First-principles data

Q: What does r2SCAN+rVV10 with HSE06 band edges give for the gadolinium aluminate (100)/zinc metatitanate (101̄4) heterointerface (remark: 4f levels left out)?
A: The valence-band edge of GdAlO₃ above that of ZnTiO₃ is 0.38 eV and the conduction-band edge of GdAlO₃ above that of ZnTiO₃ is 2.45 eV.

Task: estimate the r2SCAN+rVV10 with HSE06 band edges result for the boron(112̄0)/zinc selenide (110) heterointerface.
Answer: valence-band edge of B above that of ZnSe 1.20 eV and conduction-band edge of B above that of ZnSe 0.91 eV

Task: estimate the r2SCAN result for a Tc₃Nb/a-Al₂O₃ gate stack (remark: a learned potential made the glass; this method failed a lab check: effective work function on HfO₂).
Answer: metal gate effective work function 4.057 eV

Task: estimate the r2SCAN+rVV10 with HSE06 band edges result for a bilayer with W₀.₂₅Mo₀.₇₅S₂ on top of WTeSe (remark: this method failed a lab check: barrier for holes).
Answer: valence-band edge of WTeSe above that of W0.25Mo0.75S2 0.752 eV